1T-TiSe2 (space group P-3m1), at 2 GPa; DFT-LDA; near-Fermi-level density of states (DOS, window half-width ≈ 0.2 eV): 0.319 states/eV per atom; average band velocity magnitude at EF: 4.736 10⁵ m/s